Simulation summary

Boltzmann equation in r2SCAN+U predicts that monoclinic Gd2MoO6 (remark: without scattering by spins) has a κ_lat anisotropy ratio (max/min) at 300 K from BTE calculations using r2SCAN with a Hubbard U correction of 1.42, a minimum over directions of the lattice thermal conductivity κ_l at 300 K from Boltzmann transport using r2SCAN with a Hubbard U correction of 2.32 W/m-K, an average lattice thermal conductivity at 300 K from the Boltzmann transport equation with r2SCAN+U of 2.71 W/m-K and a r2SCAN+U direction-averaged lattice thermal conductivity κ_L for 50 nm grains at 300 K of 1.9 W/m-K.